Simulation summary

Compound	Symmetry	Method	Result
ZrTi2Ni3PdAs4	Pm	r2SCAN	EFG Vzz (Zr) -4.13 ×10²¹ V/m²; asymmetry parameter η of the Zr EFG tensor 0.12; magnitude of the Zr quadrupole coupling constant 17.6 MHz; Zr NQR frequency ν_NQR (highest line) 5.26 MHz
Al2 Cu1 La1 Rh1	P4/nmm	r2SCAN	EFG Vzz (Cu) 0.60 ×10²¹ V/m²; asymmetry parameter η of the Cu EFG tensor 0.00; magnitude of the Cu quadrupole coupling constant 3.17 MHz; Cu NQR frequency ν_NQR (highest line) 1.59 MHz
La2MgIr4Si3	P-4m2	r2SCAN	EFG Vzz (La) -7.17 ×10²¹ V/m²; asymmetry parameter η of the La EFG tensor 0.88; magnitude of the La quadrupole coupling constant 35.7 MHz; La NQR frequency ν_NQR (highest line) 7.02 MHz; EFG Vzz (Mg) 0.43 ×10²¹ V/m²; asymmetry parameter η of the Mg EFG tensor 0.00
Ca2 Cu2 Si2 Sr1	R-3m	r2SCAN	EFG Vzz (Sr) -3.57 ×10²¹ V/m²; asymmetry parameter η of the Sr EFG tensor 0.00; magnitude of the Sr quadrupole coupling constant 26.4 MHz; Sr NQR frequency ν_NQR (highest line) 4.39 MHz; EFG Vzz (Ca) 3.07 ×10²¹ V/m²; asymmetry parameter η of the Ca EFG tensor 0.00
Ir2 Pt1 Zn6	P6/mmm	r2SCAN	EFG Vzz (Zn) 3.20 ×10²¹ V/m²; asymmetry parameter η of the Zn EFG tensor 0.80; magnitude of the Zn quadrupole coupling constant 9.43 MHz; Zn NQR frequency ν_NQR (highest line) 2.57 MHz
Cr4GaC2As	P-6m2	r2SCAN	EFG Vzz (Ga) -15.9 ×10²¹ V/m²; asymmetry parameter η of the Ga EFG tensor 0.00; magnitude of the Ga quadrupole coupling constant 65.6 MHz; Ga NQR frequency ν_NQR (highest line) 32.8 MHz; EFG Vzz (C) 0.28 ×10²¹ V/m²; asymmetry parameter η of the C EFG tensor 0.00
Y6Zn5Al	Cmmm	r2SCAN	EFG Vzz (Al) -0.36 ×10²¹ V/m²; asymmetry parameter η of the Al EFG tensor 0.20; magnitude of the Al quadrupole coupling constant 1.27 MHz; Al NQR frequency ν_NQR (highest line) 0.378 MHz
As1 Hf1 Sb1 Zr1	P6_3mc	r2SCAN	EFG Vzz (Hf) -6.41 ×10²¹ V/m²; asymmetry parameter η of the Hf EFG tensor 0.00; magnitude of the Hf quadrupole coupling constant 522 MHz; Hf NQR frequency ν_NQR (highest line) 112 MHz; EFG Vzz (Zr) -2.24 ×10²¹ V/m²; asymmetry parameter η of the Zr EFG tensor 0.00
Ba1 Bi1 Br6 Tl1	P-31c	r2SCAN+rVV10	EFG Vzz (Bi) 1.11 ×10²¹ V/m²; asymmetry parameter η of the Bi EFG tensor 0.00; magnitude of the Bi quadrupole coupling constant 11.4 MHz; Bi NQR frequency ν_NQR (highest line) 1.89 MHz; EFG Vzz (Br) 21.3 ×10²¹ V/m²; asymmetry parameter η of the Br EFG tensor 0.42
Mn2 N1 Zn1	C2/m	r2SCAN	EFG Vzz (Mn) 1.42 ×10²¹ V/m²; asymmetry parameter η of the Mn EFG tensor 0.76; magnitude of the Mn quadrupole coupling constant 11.3 MHz; Mn NQR frequency ν_NQR (highest line) 3.12 MHz; EFG Vzz (Zn) -4.70 ×10²¹ V/m²; asymmetry parameter η of the Zn EFG tensor 0.36
Ir2 Ni6 V1	C2/m	r2SCAN	EFG Vzz (V) 3.34 ×10²¹ V/m²; asymmetry parameter η of the V EFG tensor 0.04; magnitude of the V quadrupole coupling constant 4.20 MHz; V NQR frequency ν_NQR (highest line) 0.899 MHz
Ag1 Fe1 La1 Mg1 O6	Pc	r2SCAN+U	EFG Vzz (Ag) -5.00 ×10²¹ V/m²; asymmetry parameter η of the Ag EFG tensor 0.30; EFG Vzz (La) 14.7 ×10²¹ V/m²; asymmetry parameter η of the La EFG tensor 0.18; magnitude of the La quadrupole coupling constant 73.4 MHz; La NQR frequency ν_NQR (highest line) 15.7 MHz
Nb1 Ni2 Sb1	P6_3/mmc	r2SCAN	EFG Vzz (Ni) -0.64 ×10²¹ V/m²; asymmetry parameter η of the Ni EFG tensor 0.00; magnitude of the Ni quadrupole coupling constant 2.49 MHz; Ni NQR frequency ν_NQR (highest line) 1.25 MHz; EFG Vzz (Nb) -3.01 ×10²¹ V/m²; asymmetry parameter η of the Nb EFG tensor 0.00
SrTiNiP2	I-4m2	r2SCAN	EFG Vzz (P) 3.92 ×10²¹ V/m²; asymmetry parameter η of the P EFG tensor 0.96
Ag2 As1 Ba1 Se4	I222	r2SCAN+rVV10	EFG Vzz (Ag) -12.4 ×10²¹ V/m²; asymmetry parameter η of the Ag EFG tensor 0.45; EFG Vzz (Ba) -3.68 ×10²¹ V/m²; asymmetry parameter η of the Ba EFG tensor 0.46; magnitude of the Ba quadrupole coupling constant 21.0 MHz; Ba NQR frequency ν_NQR (highest line) 10.9 MHz
Ca2Ni6P5	I4/mmm	r2SCAN	EFG Vzz (Ca) -0.46 ×10²¹ V/m²; asymmetry parameter η of the Ca EFG tensor 0.00; magnitude of the Ca quadrupole coupling constant 0.450 MHz; Ca NQR frequency ν_NQR (highest line) 0.096 MHz
Co1 Ge1 Nb1	Pnma	r2SCAN	EFG Vzz (Nb) -4.84 ×10²¹ V/m²; asymmetry parameter η of the Nb EFG tensor 0.69; magnitude of the Nb quadrupole coupling constant 37.5 MHz; Nb NQR frequency ν_NQR (highest line) 6.00 MHz; EFG Vzz (Co) 1.76 ×10²¹ V/m²; asymmetry parameter η of the Co EFG tensor 0.49
Al1 Mo6 Si1	Pm-3	r2SCAN	EFG Vzz (Mo) 7.94 ×10²¹ V/m²; asymmetry parameter η of the Mo EFG tensor 0.46; magnitude of the Mo quadrupole coupling constant 4.22 MHz; Mo NQR frequency ν_NQR (highest line) 1.22 MHz; EFG Vzz (Al) 0.00 ×10²¹ V/m²; EFG Vzz (Si) 0.00 ×10²¹ V/m²
Cl8 Na2 Pb1 Pu1	P2/m	r2SCAN+U	EFG Vzz (Na) 0.63 ×10²¹ V/m²; asymmetry parameter η of the Na EFG tensor 0.32; magnitude of the Na quadrupole coupling constant 1.60 MHz; Na NQR frequency ν_NQR (highest line) 0.812 MHz; EFG Vzz (Pb) -36.2 ×10²¹ V/m²; asymmetry parameter η of the Pb EFG tensor 0.30
Bi1 La4 P1 Sb2	P2/m	r2SCAN+rVV10	EFG Vzz (Bi) -1.67 ×10²¹ V/m²; asymmetry parameter η of the Bi EFG tensor 0.74; magnitude of the Bi quadrupole coupling constant 17.0 MHz; Bi NQR frequency ν_NQR (highest line) 2.71 MHz; EFG Vzz (P) -0.28 ×10²¹ V/m²; asymmetry parameter η of the P EFG tensor 0.60
Ag1 Al4 Ba2 Zn3	P-4m2	r2SCAN	EFG Vzz (Ba) 2.40 ×10²¹ V/m²; asymmetry parameter η of the Ba EFG tensor 0.33; magnitude of the Ba quadrupole coupling constant 13.7 MHz; Ba NQR frequency ν_NQR (highest line) 6.98 MHz
AgBiSe2	P-3m1	r2SCAN+rVV10	EFG Vzz (Ag) 1.02 ×10²¹ V/m²; asymmetry parameter η of the Ag EFG tensor 0.00; EFG Vzz (Bi) 11.2 ×10²¹ V/m²; asymmetry parameter η of the Bi EFG tensor 0.00; magnitude of the Bi quadrupole coupling constant 115 MHz; Bi NQR frequency ν_NQR (highest line) 19.1 MHz
Cr1 In1 O6 Sr3	R-3c	r2SCAN+U	EFG Vzz (Sr) 4.80 ×10²¹ V/m²; asymmetry parameter η of the Sr EFG tensor 0.14; magnitude of the Sr quadrupole coupling constant 35.4 MHz; Sr NQR frequency ν_NQR (highest line) 5.89 MHz; EFG Vzz (In) -10.4 ×10²¹ V/m²; asymmetry parameter η of the In EFG tensor 0.00
F6 Fe1 Na2 Tl1	R3	r2SCAN+U	EFG Vzz (Tl) 9.99 ×10²¹ V/m²; asymmetry parameter η of the Tl EFG tensor 0.00; EFG Vzz (Fe) 0.36 ×10²¹ V/m²; asymmetry parameter η of the Fe EFG tensor 0.00